Th4CN3 (Pm-3m) was studied in PBE, where its calculated density equals 11.43 g/cm3, its E_compound − E_competing phases equals 0 meV per atom, its cohesive energy equals 7.34 eV atom⁻¹ and its density of states at the Fermi energy equals 0.43 per eV per atom. Within r2SCAN, Ca2NdMg4Ge4 (Imm2) is found to have a calculated density of 4.10 g/cm3, an E_compound − E_competing phases of 56 meV per atom and a density of states at the Fermi energy of 0.18 per eV per atom. Within r2SCAN, ErHS (P4/nmm) is found to have a calculated density of 7.49 g/cm3 and an E_compound − E_competing phases of 86 meV per atom. SrLa3Sb2 (P4/nmm) was studied in PBE, where its calculated density equals 6.09 g/cm3, its E_compound − E_competing phases equals 10 meV per atom, its cohesive energy equals 4.18 eV atom⁻¹ and its density of states at the Fermi energy equals 1.11 per eV per atom.